Relaxed structures from a DFT study of these cases:
- an N vacancy with added 2 F near the interface of Si3N4 on the polar faces of GaN
- an N vacancy near the interface of Si3N4 on the polar faces of GaN

They can include metastable forms and reference structures, such as a clean host or a free molecule. Learned potentials proposed many of the starting structures, and made any amorphous part.

A periodic cell (F2Ga75H21N145Si50, charge +1), relaxed in r2SCAN:
293
Lattice="11.4786 0 0 -0.4415 11.4701 0 -0.2932 -0.2245 23.9293" pbc="T T T"
H 7.179 10.426 0.017
N 0.046 6.596 0.538
N 9.965 1.302 0.564
N 6.627 2.057 0.634
N 9.165 4.433 0.684
N 1.65 0.486 0.846
N 0.772 3.517 0.759
N 6.19 5.055 0.82
N 3.074 5.785 0.831
N 2.121 8.858 0.831
N 10.477 9.647 0.782
N 4.248 11.05 0.79
N 4.011 2.7 0.905
N 8.304 7.408 0.934
N 5.238 8.109 0.903
N 7.36 10.473 1.008
Ga 8.634 2.538 1.216
Ga 2.638 4.048 1.329
Ga 0.73 10.198 1.311
Ga 9.233 10.944 1.345
Ga 0.309 1.664 1.383
Ga 10.968 4.87 1.42
Ga 4.748 6.305 1.424
Ga 1.781 7.023 1.372
Ga 10.158 7.922 1.356
Ga 6.428 0.278 1.475
Ga 3.329 0.927 1.466
Ga 7.891 5.637 1.52
Ga 3.85 9.322 1.528
Ga 6.973 8.662 1.555
Ga 5.677 3.391 1.721
N 8.685 2.525 3.221
N 0.304 1.753 3.342
N 2.56 3.996 3.325
N 10.95 4.819 3.324
N 1.678 7.085 3.346
N 10.091 7.838 3.333
N 0.799 10.14 3.345
N 9.169 10.951 3.335
N 6.491 0.241 3.397
N 3.442 0.962 3.417
N 7.867 5.581 3.42
N 4.801 6.33 3.391
N 3.882 9.373 3.432
N 6.978 8.634 3.457
N 5.652 3.31 3.56
Ga 1.642 0.448 3.984
Ga 10.034 1.251 3.976
Ga 0.802 3.512 3.979
Ga 9.186 4.273 3.983
Ga 3.004 5.795 3.967
Ga -0.07 6.601 4.016
Ga 8.346 7.374 4.039
Ga 2.08 8.874 4.02
Ga 10.514 9.66 3.952
Ga 7.424 10.446 4.02
Ga 6.988 1.997 4.057
Ga 3.84 2.741 4.061
Ga 6.104 5.111 4.111
Ga 5.206 8.102 4.069
Ga 4.298 11.17 4.072
N 10.062 1.244 5.943
N 0.799 3.519 5.935
N 9.197 4.276 5.928
N 3.007 5.803 5.935
N 10.509 9.659 5.927
N 1.664 0.466 5.959
N 6.987 1.989 5.985
N 3.875 2.752 5.997
N 6.104 5.06 6.019
N -0.083 6.583 5.959
N 8.325 7.362 5.971
N 5.207 8.106 5.997
N 2.107 8.88 5.969
N 7.42 10.426 5.964
N 4.32 11.171 6.006
Ga 6.532 0.206 6.629
Ga 3.417 0.971 6.632
Ga 0.357 1.741 6.612
Ga 8.751 2.503 6.611
Ga 5.646 3.259 6.613
Ga 2.554 4.034 6.613
Ga 10.968 4.791 6.585
Ga 7.884 5.571 6.584
Ga 4.755 6.319 6.62
Ga 1.696 7.087 6.586
Ga 10.093 7.892 6.597
Ga 6.983 8.635 6.589
Ga 3.869 9.378 6.613
Ga 0.785 10.159 6.616
Ga 9.196 10.921 6.596
N 10.983 4.792 8.535
N 7.875 5.573 8.511
N 1.707 7.09 8.527
N 10.1 7.91 8.546
N 6.984 8.632 8.526
N 3.879 9.363 8.55
N 6.53 0.196 8.576
N 3.431 0.972 8.582
N 0.376 1.734 8.588
N 8.747 2.504 8.551
N 5.651 3.243 8.555
N 2.563 4.024 8.564
N 4.771 6.297 8.558
N 0.805 10.156 8.589
N 9.201 10.916 8.559
Ga 9.199 4.308 9.13
Ga -0.064 6.605 9.129
Ga 8.328 7.364 9.122
Ga 5.222 8.091 9.144
Ga 10.077 1.229 9.192
Ga 6.978 1.982 9.192
Ga 3.882 2.755 9.222
Ga 0.82 3.516 9.241
Ga 6.119 5.026 9.156
Ga 2.998 5.805 9.203
Ga 2.121 8.861 9.212
Ga 7.435 10.401 9.187
Ga 4.3 11.144 9.183
Ga 1.693 0.449 9.282
Ga 10.534 9.686 9.274
N 9.194 4.344 11.048
N -0.064 6.636 11.049
N 8.341 7.381 11.035
N 10.059 1.243 11.13
N 6.138 4.986 11.104
N 3 5.801 11.145
N 5.242 8.05 11.077
N 7.426 10.394 11.15
N 4.268 11.093 11.117
N 6.984 1.957 11.154
N 3.891 2.758 11.174
N 0.824 3.528 11.238
N 2.142 8.829 11.166
N 1.715 0.434 11.271
N 10.551 9.745 11.308
Ga 10.956 4.869 11.641
Ga 6.472 0.15 11.708
Ga 8.765 2.565 11.677
Ga 7.866 5.625 11.707
Ga 4.793 6.252 11.695
Ga 10.09 7.901 11.721
Ga 6.995 8.59 11.698
Ga 3.925 9.281 11.745
Ga 0.343 1.713 11.849
Ga 5.666 3.219 11.767
Ga 1.671 7.051 11.803
Ga 3.49 0.967 11.864
Ga 2.601 4.053 11.92
Ga 9.123 10.999 11.857
Ga 0.928 10.102 11.989
H 0.192 1.525 13.388
N 6.102 -0.035 13.54
H 3.819 1.136 13.451
N 8.918 2.952 13.526
N 10.791 5.192 13.573
N 8.08 5.775 13.624
N 5.023 6.093 13.588
N 10.002 7.815 13.62
N 6.988 8.284 13.59
N 1.408 7.113 13.729
N 4.069 8.662 13.736
N 2.975 4.259 13.793
N 9.019 -0.02 13.908
N 5.594 3.124 13.853
N 1.613 9.804 13.924
H -0.009 4.532 13.982
H 6.57 3.362 14.068
Si 9.143 4.565 14.063
Si 8.405 7.414 14.132
H 4.27 9.602 14.111
Si -0.213 6.827 14.243
Si 5.502 7.598 14.179
Si 4.583 4.636 14.338
H 0.474 2.674 14.408
H 9.332 10.959 14.443
Si 5.59 1.307 14.546
Si 2.398 8.317 14.463
Si 6.961 11.152 14.607
Si 8.826 1.701 14.667
N 0.58 3.393 15.13
Si 0.947 10.596 15.205
N 7.255 1.353 15.264
Si 2.203 3.89 15.257
N 1.566 0.805 15.474
N 10.713 10.63 15.577
N 9.207 4.313 15.733
N 10.118 1.83 15.821
N 8.471 7.842 15.844
N 4.663 0.441 15.898
N 3.396 2.732 15.859
N 5.69 7.629 15.894
N 6.597 10.156 15.928
N -0.369 6.773 15.996
Si 10.63 3.448 16.128
N 4.748 4.823 16.072
Si -0.082 0.797 16.17
N 2.806 8.024 16.164
Si 3.047 1.168 16.279
H 9.07 5.117 16.33
N 1.988 5.232 16.397
Si 7.035 8.562 16.422
Si 9.822 7.573 16.861
Si 4.377 7.913 16.892
N 1.308 10.037 16.864
Si 5.265 10.844 16.902
Si 4.591 3.334 16.962
H 6.437 2.011 17.062
Si 0.529 5.74 17.123
Si 3.486 5.375 17.186
Si -0.357 10.2 17.212
N 4.248 9.56 17.53
N 11.089 4.21 17.569
Si 2.511 9.16 17.579
N 5.732 2.349 17.724
N -0.152 0.324 17.879
N 2.65 1.336 17.95
H 6.787 6.076 17.868
N 10.333 8.91 17.877
N 9.403 6.441 18.072
N 4.08 6.679 18.098
N 7.06 8.724 18.142
N 6.819 0.083 18.171
H 8.712 2.219 18.152
N 3.572 3.996 18.202
H 2.074 0.6 18.328
N 0.626 6.727 18.575
N 9.498 2.218 18.798
Si 7.933 6.019 18.785
Si 7.352 10.324 18.843
Si 2.791 2.722 18.948
Si 10.023 3.874 18.954
Si 10.246 0.73 19.185
Si 5.922 1.258 19.155
N 8.356 4.462 19.32
Si 10.588 6.483 19.341
N 2.11 8.853 19.329
N 8.956 10.657 19.373
Si 10.119 9.31 19.56
Si 6.479 8.106 19.7
Si 4.276 6.237 19.813
Si 1.618 7.265 19.926
N 4.966 -0.076 19.993
N 1.421 3.04 19.979
N 10.927 4.922 20.031
N 3.89 2.302 20.178
N 5.437 4.887 20.215
N 2.563 5.839 20.265
N 7.511 6.881 20.267
N 9.94 7.776 20.279
N 4.881 7.892 20.271
N 6.642 9.722 20.312
N 6.48 2.445 20.386
Si 7.157 4.033 20.426
N -0.034 9.925 20.513
N 2.157 0.353 20.611
Si 1.135 4.649 20.57
Si 1.698 10.075 20.573
N 10.851 1.121 20.741
Si 0.954 1.549 20.721
Si 4.984 3.342 20.825
Si 4.743 9.698 20.782
Si 3.805 0.767 20.889
H -0.44 10.646 21.111
Si 8.762 7.312 21.409
H 0.174 8.194 21.539
N 0.73 7.337 21.557
N 3.104 9.863 21.682
H 7.56 0.923 21.915
Si 7.188 10.115 21.899
N 8.306 0.248 22.112
N 7.437 4.357 22.151
N 0.778 4.741 22.291
N 9.599 6.024 22.345
N 8.274 8.779 22.285
F 1.15 2.095 22.415
N 5.506 10.008 22.408
N 4.275 0.873 22.536
N 10.042 2.957 22.521
N 4.866 3.541 22.522
Si 9.806 1.051 22.578
H 5.553 6.164 22.594
Si -0.108 6.215 22.666
F 10.865 -0.167 22.775
Si 8.988 4.39 22.841
Si 0.158 3.361 23.022
Si 5.937 4.796 22.987
H 8.989 9.027 22.992
Si 4.038 10.699 22.982
Si 4.794 2.148 23.498
H 1.905 8.615 23.741
H 7.944 7.227 23.85
H 4.965 7.943 23.813

A periodic cell (F2Ga75H21N145Si50, net moment 1 μB), relaxed in r2SCAN:
293
Lattice="11.4786 0 0 -0.4415 11.4701 0 -0.2932 -0.2245 23.9293" pbc="T T T"
H 7.385 10.467 0.082
N 0.054 6.598 0.536
N 0.768 3.443 0.658
N 9.195 4.427 0.72
N 9.98 1.28 0.814
N 6.197 5.035 0.798
N 3.074 5.766 0.837
N 2.165 8.866 0.842
N 4.31 11.084 0.821
N 1.708 0.48 0.859
N 6.982 2.019 0.886
N 3.99 2.724 0.947
N 8.331 7.405 0.939
N 5.261 8.085 0.912
N 10.53 9.677 0.853
N 7.413 10.435 1.087
Ga 1.8 7.023 1.349
Ga 0.383 1.673 1.416
Ga 8.681 2.57 1.449
Ga 2.573 4.05 1.354
Ga 11.014 4.812 1.362
Ga 4.763 6.266 1.417
Ga 10.169 7.85 1.355
Ga 0.853 10.217 1.394
Ga 6.526 0.31 1.503
Ga 3.399 0.915 1.492
Ga 7.902 5.624 1.499
Ga 3.915 9.336 1.524
Ga 9.21 10.957 1.519
Ga 5.771 3.259 1.559
Ga 6.994 8.636 1.563
N 2.564 3.995 3.343
N 10.992 4.812 3.303
N 1.706 7.09 3.338
N 10.127 7.85 3.322
N 3.481 0.956 3.436
N 0.356 1.739 3.38
N 8.776 2.535 3.407
N 7.898 5.576 3.414
N 4.821 6.32 3.388
N 3.913 9.37 3.437
N 0.825 10.136 3.373
N 9.219 10.928 3.439
N 6.534 0.215 3.453
N 5.675 3.295 3.474
N 7.003 8.623 3.475
Ga 1.69 0.455 4.018
Ga 3.892 2.754 4.036
Ga 0.82 3.51 4.004
Ga 9.236 4.302 4.025
Ga 3.027 5.792 3.959
Ga -0.036 6.587 3.998
Ga 8.367 7.363 4.034
Ga 2.124 8.861 4.027
Ga 10.557 9.636 4.022
Ga 10.095 1.252 4.058
Ga 7.004 2.004 4.055
Ga 6.123 5.07 4.066
Ga 5.231 8.085 4.068
Ga 7.438 10.426 4.067
Ga 4.343 11.163 4.086
N 3.025 5.799 5.932
N -0.061 6.577 5.95
N 1.691 0.458 5.983
N 10.097 1.23 6.006
N 7.003 1.988 5.999
N 3.898 2.75 5.987
N 0.817 3.512 5.959
N 9.226 4.291 5.967
N 6.124 5.049 5.995
N 8.351 7.357 5.972
N 5.229 8.097 6
N 2.131 8.874 5.974
N 10.541 9.645 5.97
N 7.447 10.415 6.004
N 4.341 11.162 6.023
Ga 6.552 0.206 6.638
Ga 3.447 0.973 6.637
Ga 0.388 1.736 6.646
Ga 8.767 2.504 6.616
Ga 5.665 3.257 6.612
Ga 2.578 4.028 6.611
Ga 10.994 4.792 6.604
Ga 7.893 5.569 6.585
Ga 4.778 6.305 6.608
Ga 1.716 7.079 6.584
Ga 10.115 7.873 6.612
Ga 7.003 8.622 6.598
Ga 3.895 9.37 6.619
Ga 0.819 10.151 6.641
Ga 9.22 10.908 6.631
N 10.999 4.789 8.55
N 7.88 5.57 8.513
N 1.718 7.082 8.525
N 6.995 8.623 8.533
N 6.541 0.19 8.585
N 3.446 0.969 8.588
N 0.393 1.729 8.613
N 8.757 2.5 8.56
N 5.66 3.241 8.557
N 2.577 4.018 8.565
N 4.783 6.288 8.55
N 10.113 7.901 8.557
N 3.893 9.355 8.553
N 0.822 10.149 8.606
N 9.214 10.905 8.585
Ga 9.208 4.307 9.128
Ga -0.05 6.599 9.141
Ga 8.337 7.356 9.129
Ga 5.232 8.08 9.145
Ga 10.087 1.226 9.2
Ga 6.984 1.978 9.194
Ga 3.895 2.751 9.228
Ga 6.127 5.02 9.161
Ga 3.012 5.798 9.202
Ga 2.137 8.85 9.215
Ga 7.441 10.393 9.196
Ga 4.311 11.137 9.187
Ga 1.71 0.444 9.296
Ga 0.836 3.514 9.253
Ga 10.548 9.677 9.29
N 9.196 4.345 11.043
N 8.343 7.376 11.038
N 10.058 1.239 11.134
N 6.141 4.979 11.106
N 3.005 5.794 11.143
N -0.062 6.63 11.056
N 5.243 8.04 11.074
N 4.265 11.085 11.118
N 6.979 1.95 11.153
N 3.893 2.752 11.179
N 0.827 3.524 11.245
N 2.149 8.815 11.16
N 7.422 10.387 11.153
N 1.718 0.428 11.279
N 10.554 9.741 11.315
Ga 10.956 4.863 11.647
Ga 6.469 0.144 11.714
Ga 8.76 2.566 11.666
Ga 7.867 5.621 11.71
Ga 4.797 6.245 11.701
Ga 10.089 7.896 11.727
Ga 6.993 8.584 11.7
Ga 0.343 1.708 11.85
Ga 5.666 3.215 11.778
Ga 1.673 7.041 11.805
Ga 3.927 9.271 11.751
Ga 3.492 0.961 11.871
Ga 2.604 4.048 11.928
Ga 9.117 10.995 11.863
Ga 0.938 10.089 11.985
H 0.175 1.532 13.385
N 6.075 -0.042 13.54
H 3.812 1.141 13.454
N 8.873 2.962 13.506
N 10.777 5.186 13.574
N 8.069 5.775 13.625
N 5.024 6.085 13.591
N 9.99 7.808 13.619
N 6.979 8.281 13.586
N 1.398 7.101 13.725
N 4.074 8.643 13.729
N 2.966 4.265 13.795
N 8.987 -0.023 13.885
N 5.579 3.123 13.857
N 1.659 9.784 13.878
H -0.024 4.529 13.992
H 6.555 3.356 14.077
Si 9.126 4.562 14.065
Si 8.391 7.414 14.134
H 4.265 9.584 14.108
Si -0.225 6.823 14.243
Si 5.5 7.591 14.186
Si 4.572 4.636 14.347
H 0.474 2.694 14.387
H 9.312 10.957 14.409
Si 5.564 1.304 14.549
Si 2.404 8.294 14.457
Si 8.793 1.706 14.64
Si 6.937 11.15 14.606
N 0.575 3.394 15.127
Si 0.978 10.573 15.148
N 7.234 1.353 15.251
Si 2.192 3.903 15.263
N 1.584 0.784 15.397
N 10.732 10.594 15.432
N 10.122 1.829 15.73
N 9.194 4.297 15.731
N 8.441 7.836 15.839
N 4.636 0.444 15.893
N 3.37 2.732 15.858
N 5.674 7.635 15.897
N 6.576 10.162 15.93
Si -0.086 0.772 16.012
N -0.388 6.78 15.986
Si 10.621 3.436 16.126
N 4.725 4.825 16.078
N 2.794 8.018 16.153
Si 3.017 1.167 16.276
H 9.049 5.097 16.332
N 1.976 5.254 16.386
Si 7.014 8.569 16.437
Si 9.794 7.57 16.85
N 1.278 10.008 16.812
Si 4.357 7.921 16.894
Si 5.237 10.854 16.907
Si 4.554 3.338 16.967
H 6.414 2.026 17.076
Si 0.521 5.765 17.121
Si -0.398 10.177 17.095
Si 3.463 5.381 17.199
N -0.377 4.234 17.543
N 4.213 9.569 17.515
Si 2.481 9.167 17.583
N -0.19 0.312 17.685
N 5.689 2.354 17.718
H 6.808 6.062 17.824
N 10.27 8.935 17.819
N 2.565 1.325 17.938
N 9.401 6.449 18.072
N 4.059 6.691 18.098
N 7.019 8.747 18.149
N 6.752 0.104 18.174
N 3.523 3.99 18.199
H 1.892 0.65 18.278
H 8.556 2.28 18.583
N 0.619 6.782 18.559
N 9.56 2.271 18.719
Si 7.926 6.016 18.776
Si 7.293 10.354 18.85
Si 10.04 3.928 18.92
Si 10.255 0.729 18.966
Si 2.732 2.707 18.95
Si 5.832 1.276 19.169
N 8.361 4.456 19.311
Si 10.581 6.54 19.344
N 8.915 10.714 19.272
N 2.114 8.889 19.352
Si 10.075 9.373 19.515
Si 6.489 8.126 19.727
Si 4.272 6.266 19.818
Si 1.607 7.298 19.934
N 4.925 -0.102 20.004
N 1.402 3.073 19.985
N 10.927 4.974 19.997
N 3.932 2.264 20.098
N 5.446 4.914 20.152
N 7.527 6.882 20.235
N 2.555 5.877 20.278
N 9.915 7.845 20.275
N 4.882 7.905 20.282
N 6.639 9.751 20.334
N 11.016 0.911 20.449
N 6.475 2.469 20.359
Si 7.164 4.048 20.428
N -0.052 9.945 20.416
Si 1.123 4.67 20.582
Si 1.66 10.156 20.612
N 2.113 0.429 20.765
Si 4.982 3.373 20.753
Si 4.723 9.695 20.819
Si 3.778 0.751 20.9
H 10.97 0.037 20.966
Si 0.927 1.704 21
Si 8.724 7.366 21.463
H 0.091 8.152 21.542
N 0.684 7.323 21.555
N 3.082 9.89 21.712
Si 7.195 9.996 21.975
H 7.41 0.807 22.173
N 7.407 4.363 22.151
N 8.22 0.196 22.31
N 0.669 4.679 22.27
N 9.57 5.988 22.342
N 4.802 3.642 22.442
N 8.19 8.689 22.356
N 5.478 9.991 22.437
N 4.273 0.922 22.539
F 2.488 2.78 22.618
N 9.877 2.832 22.573
Si -0.157 6.151 22.649
H 5.57 6.193 22.596
F 10.785 0.104 22.77
Si 0.177 3.099 22.808
Si 8.951 4.347 22.864
Si 9.533 1.11 22.983
Si 5.923 4.809 22.971
Si 4.063 10.763 23.004
Si 3.943 2.42 23.204
H 1.942 8.657 23.749
H 5.005 7.939 23.822
H 10.141 9.504 23.766
H 7.982 7.342 23.855

A periodic cell (F2Ga75H21N145Si50, charge -1), relaxed in r2SCAN:
293
Lattice="11.4786 0 0 -0.4415 11.4701 0 -0.2932 -0.2245 23.9293" pbc="T T T"
H 7.482 10.37 0.05
N 0.053 6.598 0.529
N 0.779 3.45 0.658
N 9.206 4.411 0.687
N 6.209 5.033 0.793
N 3.089 5.77 0.841
N 2.178 8.869 0.832
N 10.548 9.665 0.846
N 4.321 11.084 0.803
N 1.73 0.478 0.882
N 6.99 2.006 0.859
N 8.339 7.394 0.933
N 5.278 8.085 0.902
N 3.997 2.729 0.953
N 10.062 1.261 1.05
N 7.449 10.418 1.056
Ga 11.006 4.809 1.345
Ga 1.799 7.013 1.33
Ga 10.172 7.839 1.339
Ga 8.738 2.503 1.353
Ga 2.572 4.058 1.352
Ga 4.782 6.264 1.409
Ga 0.839 10.146 1.431
Ga 6.574 0.293 1.458
Ga 3.496 0.932 1.51
Ga 0.312 1.726 1.464
Ga 5.805 3.252 1.543
Ga 7.925 5.602 1.481
Ga 3.937 9.333 1.506
Ga 9.238 10.992 1.508
Ga 7.016 8.634 1.556
N 2.576 4.001 3.344
N 11.001 4.804 3.297
N 1.713 7.094 3.329
N 10.141 7.845 3.316
N 6.55 0.204 3.428
N 3.487 0.947 3.426
N 0.421 1.738 3.421
N 8.764 2.546 3.405
N 7.909 5.576 3.403
N 4.832 6.319 3.383
N 3.923 9.367 3.423
N 0.841 10.149 3.369
N 5.681 3.289 3.463
N 7.01 8.617 3.47
N 9.226 10.89 3.463
Ga 3.038 5.797 3.949
Ga 10.096 1.249 3.987
Ga 7.023 2 4.036
Ga 3.904 2.761 4.028
Ga 0.836 3.518 4.014
Ga 9.237 4.288 4.013
Ga -0.03 6.578 3.988
Ga 8.377 7.358 4.023
Ga 2.141 8.856 4.021
Ga 10.557 9.629 4.026
Ga 1.709 0.457 4.06
Ga 6.137 5.065 4.053
Ga 5.245 8.082 4.06
Ga 7.452 10.419 4.063
Ga 4.37 11.156 4.074
N 3.034 5.8 5.927
N -0.051 6.577 5.946
N 1.707 0.451 6.005
N 10.109 1.229 5.978
N 7.006 1.983 5.992
N 3.905 2.748 5.98
N 0.827 3.517 5.968
N 9.235 4.294 5.965
N 6.131 5.047 5.987
N 8.359 7.357 5.966
N 5.236 8.097 5.995
N 2.141 8.873 5.967
N 10.559 9.639 5.974
N 7.451 10.413 6.005
N 4.35 11.162 6.012
Ga 6.562 0.206 6.634
Ga 3.463 0.973 6.643
Ga 0.387 1.736 6.636
Ga 8.779 2.498 6.593
Ga 5.677 3.254 6.603
Ga 2.588 4.029 6.61
Ga 10.999 4.794 6.603
Ga 7.902 5.566 6.577
Ga 4.787 6.304 6.601
Ga 1.723 7.078 6.58
Ga 10.123 7.87 6.609
Ga 7.011 8.622 6.594
Ga 3.904 9.371 6.614
Ga 9.23 10.915 6.612
Ga 0.828 10.143 6.651
N 8.763 2.499 8.548
N 5.665 3.242 8.55
N 11.004 4.791 8.549
N 7.884 5.57 8.508
N 4.788 6.289 8.545
N 1.723 7.085 8.523
N 6.999 8.623 8.53
N 3.896 9.357 8.549
N 6.546 0.191 8.584
N 3.454 0.97 8.59
N 0.397 1.729 8.607
N 2.584 4.019 8.563
N 10.117 7.9 8.555
N 0.827 10.147 8.609
N 9.221 10.906 8.575
Ga 9.212 4.304 9.123
Ga -0.045 6.6 9.14
Ga 8.341 7.355 9.125
Ga 5.235 8.081 9.141
Ga 10.091 1.225 9.195
Ga 6.993 1.981 9.188
Ga 3.902 2.754 9.23
Ga 0.84 3.514 9.25
Ga 6.131 5.02 9.156
Ga 3.016 5.8 9.199
Ga 2.142 8.851 9.222
Ga 7.449 10.396 9.191
Ga 4.318 11.137 9.19
Ga 1.713 0.444 9.294
Ga 10.551 9.679 9.29
N 9.198 4.345 11.039
N 8.344 7.378 11.032
N 10.06 1.239 11.131
N 6.984 1.957 11.149
N 6.142 4.981 11.101
N 3.004 5.798 11.139
N -0.059 6.633 11.053
N 5.242 8.043 11.068
N 4.27 11.087 11.118
N 3.895 2.755 11.177
N 0.828 3.525 11.242
N 2.148 8.821 11.167
N 7.426 10.392 11.152
N 1.717 0.427 11.269
N 10.555 9.742 11.314
Ga 10.958 4.866 11.649
Ga 6.472 0.152 11.713
Ga 8.766 2.567 11.668
Ga 7.869 5.623 11.708
Ga 4.796 6.247 11.696
Ga 10.091 7.897 11.726
Ga 6.993 8.586 11.694
Ga 0.346 1.708 11.85
Ga 5.668 3.216 11.78
Ga 1.673 7.045 11.812
Ga 3.928 9.275 11.754
Ga 3.488 0.962 11.874
Ga 2.603 4.051 11.929
Ga 9.121 10.997 11.87
Ga 0.936 10.095 12.003
H 3.756 1.126 13.446
H 0.19 1.52 13.382
N 6.089 -0.011 13.54
N 8.897 2.959 13.509
N 10.777 5.194 13.572
N 8.069 5.775 13.62
N 5.017 6.091 13.583
N 9.985 7.814 13.614
N 6.972 8.279 13.574
N 1.391 7.112 13.725
N 4.06 8.66 13.723
N 2.956 4.276 13.793
N 9.005 -0.022 13.895
N 5.578 3.129 13.86
N 1.615 9.797 13.907
H -0.027 4.535 13.994
H 6.551 3.374 14.081
Si 9.131 4.567 14.064
Si 8.387 7.419 14.135
H 4.256 9.595 14.115
Si 5.489 7.6 14.178
Si 4.559 4.646 14.35
Si -0.231 6.832 14.252
H 0.474 2.675 14.401
H 9.32 10.96 14.439
Si 2.387 8.31 14.468
Si 5.59 1.322 14.572
Si 6.948 11.159 14.609
Si 8.818 1.708 14.652
N 0.565 3.403 15.114
Si 0.941 10.577 15.196
N 7.255 1.363 15.262
Si 2.179 3.914 15.265
N 1.559 0.791 15.439
N 10.704 10.607 15.527
N 9.189 4.299 15.727
N 10.126 1.828 15.765
N 3.359 2.741 15.849
N 8.437 7.85 15.829
N 4.641 0.462 15.886
N 5.664 7.64 15.88
N 6.574 10.166 15.917
N -0.401 6.79 15.987
Si -0.094 0.774 16.116
Si 10.622 3.443 16.126
N 4.708 4.834 16.075
N 2.787 8.025 16.149
Si 3.012 1.178 16.282
H 9.053 5.098 16.334
N 1.953 5.261 16.388
Si 7.006 8.569 16.427
N 1.28 10.015 16.843
Si 9.784 7.592 16.865
Si 4.351 7.928 16.884
Si 5.237 10.86 16.902
Si 4.535 3.348 16.971
H 6.396 2.035 17.074
Si 0.494 5.771 17.135
Si 3.444 5.394 17.199
Si -0.389 10.177 17.192
N 11.078 4.232 17.547
N 4.218 9.577 17.495
Si 2.487 9.172 17.612
N 5.674 2.364 17.717
N -0.168 0.323 17.801
H 6.776 6.059 17.791
N 2.581 1.343 17.943
N 10.261 8.925 17.86
N 9.367 6.439 18.045
H 8.619 2.272 18.124
N 4.057 6.7 18.088
N 6.995 8.734 18.13
N 6.748 0.106 18.162
N 3.505 4.001 18.192
H 1.94 0.648 18.303
N 0.573 6.771 18.574
N 9.476 2.241 18.668
Si 7.888 6.025 18.752
Si 7.291 10.34 18.831
Si 9.987 3.899 18.918
Si 10.198 0.723 19.047
Si 2.707 2.729 18.959
Si 5.84 1.277 19.164
N 8.316 4.459 19.279
Si 10.523 6.525 19.349
N 2.149 8.885 19.334
N 8.895 10.685 19.286
Si 10.113 9.35 19.606
Si 6.439 8.116 19.71
Si 4.23 6.28 19.819
Si 1.567 7.328 19.931
N 4.888 -0.057 19.986
N 1.359 3.087 19.962
N 10.87 4.951 19.997
N 3.865 2.301 20.139
N 5.403 4.918 20.153
N 7.453 6.859 20.219
N 2.519 5.891 20.256
N 9.841 7.792 20.277
N 4.837 7.916 20.285
N 6.58 9.746 20.29
N 6.437 2.479 20.354
Si 7.125 4.062 20.402
N -0.063 9.885 20.447
N 10.765 1.136 20.587
Si 1.082 4.682 20.563
Si 1.554 10.159 20.586
N 2.032 0.454 20.712
Si 4.951 3.38 20.757
Si 4.691 9.729 20.79
Si 3.701 0.761 20.879
Si 0.838 1.708 20.96
Si 8.667 7.358 21.442
H 0.095 8.191 21.502
N 0.657 7.334 21.552
N 3.055 9.945 21.689
Si 7.191 10.035 21.896
Si 9.792 1.125 22.025
N 8.298 0.226 22.063
N 7.394 4.365 22.128
H 7.502 0.861 22.152
N 0.66 4.706 22.262
N 9.537 5.999 22.35
N 8.129 8.696 22.324
N 5.48 10.068 22.402
N 4.163 0.936 22.541
N 9.888 2.877 22.492
N 4.801 3.65 22.451
Si -0.185 6.171 22.621
H 5.567 6.199 22.603
F 2.459 2.856 22.667
F 10.826 0.175 22.849
Si 0.17 3.127 22.8
Si 8.948 4.342 22.825
Si 5.929 4.813 22.961
Si 4.051 10.788 22.97
Si 3.919 2.449 23.199
H 1.936 8.659 23.738
H 1.411 0.278 23.791
H 7.99 7.329 23.848
H 5.028 7.933 23.812
H 10.165 9.517 23.758
